| Formula | Symmetry | Method | Result | experiment |
|---|---|---|---|---|
| tin disulfide | P4_2/nmc, No. 137 | r2SCAN+rVV10 | ΔHf -0.41 eV per atom | SnS2 (berndtite, P-3m1): formation enthalpy -40 kcal/mol |
| MoAl12 (211) | Im-3, No. 204 | r2SCAN | work function 4.25 eV | - |
| Tb3Cr3Te4 | R-3m | r2SCAN | ρ 7.80 g/cc; decomposition energy (negative if stable) 405 meV per atom; density of states at the Fermi energy 0.47 per eV per atom | - |
| Cr2Se2IBr | Pmm2, No. 25 | r2SCAN+rVV10 | B0 29 GPa | - |
| HfTi3O5 | Cm | r2SCAN+U | ρ 6.26 g/cc; decomposition energy (negative if stable) 112 meV per atom; density of states at the Fermi energy 0.09 per eV per atom | - |
| Co2Ni3In | R3m, No. 160 | r2SCAN | magnetic moment per atom 0.87 Bohr magnetons per atom | - |
| Sc4ZrO2N4 | C2/m, No. 12 | r2SCAN | calculated band gap Eg 1.31 eV | - |
| FeGe2As | R3m, No. 160 | r2SCAN | shear modulus 25 GPa; elastic modulus 66 GPa | - |